{"compound": "adsorbed BHI2 on Mo(321)", "method": "detailed balance with unit sticking on RPBE//rev-vdW-DF2", "remark": "the same calculation in rev-vdW-DF2 missed its lab check on binding energies; some starts fell apart, so it may be short-lived", "log₁₀ of the desorption rate coefficient in s⁻¹ at 200 °C": 11.8, "log₁₀ of the desorption rate coefficient in s⁻¹ at 300 °C": 12.6, "log₁₀ of the desorption rate coefficient in s⁻¹ at 400 °C": 13.1}
{"compound": "adsorbed (CH3)2NNH2 on Ru(0001)", "method": "detailed balance with unit sticking on rev-vdW-DF2", "remark": "this method missed its lab check on binding energies", "log₁₀ of the desorption rate coefficient in s⁻¹ at 200 °C": -0.5, "log₁₀ of the desorption rate coefficient in s⁻¹ at 300 °C": 2.6, "log₁₀ of the desorption rate coefficient in s⁻¹ at 400 °C": 4.8}